At the WC level, ordered Al₀.₅Ga₀.₅P₀.₅As₀.₅ (space group I4̄m2, no. 119) (remark: doubtful: it includes the strain energy of another functional's geometry) shows a mixing energy relative to Al₂PAs and Ga₂PAs in the P4/mmm structure of 9.778 meV per atom. At the DFT-LDA level, ordered Al₀.₂₅Ga₀.₇₅P₀.₅As₀.₅ (space group I4/mmm, no. 139) (remark: doubtful: it includes the strain energy of another functional's geometry) shows a mixing energy relative to Al₂PAs and Ga₂PAs in the P4/mmm structure of 9.099 meV per atom.